{"formula": "the reaction N2H4* + O* → NH2NH* + OH* on Ru(10-15) precovered with 8.9 O per nm²", "case": "1.35 nm² cell", "xc": "harmonic transition-state theory on rev-vdW-DF2", "remark": "this method missed its lab check on clean surfaces' barriers; the layer rearranges into a higher form than its reference, and a lower one may exist; the search may have missed a lower arrangement of the layer", "log10 of the forward rate constant in s⁻¹ (200 °C, per site at unit coverages)": 8.9, "log10 of the forward rate constant in s⁻¹ (300 °C, per site at unit coverages)": 9.5, "log10 of the forward rate constant in s⁻¹ (400 °C, per site at unit coverages)": 9.9, "log10 of the backward rate constant in s⁻¹ (300 °C, per site at unit coverages)": 9.2}
{"formula": "decomposition of adsorbed SiBrN(CH₃)₂ to adsorbed SiN(CH₃)₂ and adsorbed Br on silicon-terminated HfSi(210) (indexed with b < c < a)", "xc": "harmonic transition-state theory on rev-vdW-DF2", "remark": "this method missed its lab check on barriers", "log10 of the forward rate constant in s⁻¹ (200 °C)": 12.2, "log10 of the forward rate constant in s⁻¹ (300 °C)": 12.3, "log10 of the forward rate constant in s⁻¹ (400 °C)": 12.4, "log10 of the backward rate constant in s⁻¹ (300 °C, per site at unit coverages)": 9.9}